Fe2CoNi [P4/mmm] / MEAM (force field) / elastic stiffness constant C44 127.7 GPa / Poisson's ratio from the Hill-averaged bulk and shear moduli 0.367
RuCo2Si6 [P-3m1] / MACE-MPA-0 (machine-learned potential) / elastic stiffness constant C44 46.84 GPa / Poisson's ratio from the Hill-averaged bulk and shear moduli 0.406 / polycrystalline longitudinal sound velocity 6.480 km/s / speed of sound (shear waves, polycrystal) 2.572 km/s / Debye characteristic temperature from elastic data 362.7 K